{"formula": "Pd5In", "sg": "R32", "xc": "PBEsol+DMFT", "largest long-lived d-shell local moment in the paramagnetic state [Bohr magnetons]": 0.040, "largest instantaneous d-shell magnetic moment [Bohr magnetons]": 0.688, "QP mass enhancement": 1.090}
{"formula": "GaCo4Ti", "sg": "F-43m, #216", "xc": "PBEsol+DMFT", "largest long-lived d-shell local moment in the paramagnetic state [Bohr magnetons]": 0.380, "largest instantaneous d-shell magnetic moment [Bohr magnetons]": 1.618, "QP mass enhancement": 1.637}